formula & case & method & remark & pre-reaction coadsorption energy of the two molecules (negative values indicate binding) [eV] & energy of the separated products relative to the separated reactants [eV] & adsorbed product complex energy with respect to the isolated reactants [eV] & combined desorption energy of the two volatile products [eV] \\
\hline
α-cristobalite SiO2(101) with 4.9 Si-H per nm² & etch step (*O)3SiH + HF(g) + H2O(g) → (*O)3SiF + H2(g) + H2O(g) (HF replacing H, with H2O as the proton's relay), 1.63 nm² cell & HSE06-D3(BJ)//r²SCAN+rVV10 & not checked against measurements & -0.76 & -1.32 & -1.57 & 0.25 \\